## bare α-quartz SiO2(0001), closed by siloxane bridges, band of the rock of CH3 bonded to N (mixed with the rock of CH3 bonded to C; rock of CH2 bonded to C and N; the lower in wavenumber of 2 such; 7 modes per cell) at the reacting site after the step Hf(NEtMe)4 → Hf(NEtMe)3* + NEtMe*, A<sub>cell</sub> = 1.4 nm²
r2SCAN+rVV10 results
remark: the product may have lower forms
participation of the named motion in the band: 50 %

## Si(100)-(2×1) surface made up of H–Si–Si–NH<sub>2</sub> dimers with all NH<sub>2</sub> groups on one side of the row, band of the rock of NH2 bonded to Si (mixed with the rock of CH3 bonded to Si; 2 modes per cell) at the reacting site after the step N-H* + SiMe3(NMe2) → N-SiMe3* + HNMe2, A<sub>cell</sub> = 1.2 nm²
r2SCAN+rVV10 results
remark: the product may have lower forms
participation of the named motion in the band: 79 %